Simulation summary

α-quartz SiO2, Tc-on-Si substitution, total spin moment of 4 μB in the -1 charge state and 3 μB in the -2 charge state | DFT-HSE06 (remark: such barriers missed their lab check, and real ones can be far lower) | ΔE_b for electron capture, q = -1 (classical, from potential energy curves along the configuration coordinate): 0.04 eV | electron capture barrier from Marcus theory (initial charge state -1): 0.04 eV